First-principles data

Crystal, Symmetry, System, Functional, Transition level ε(0/+) measured from the VBM [eV], Transition level ε(0/+) measured down from the CBM [eV]
AsCaMgSbSr, Cmc2₁, lanthanum substituting for strontium (La_Sr), DFT-HSE06, 1.54, 0.02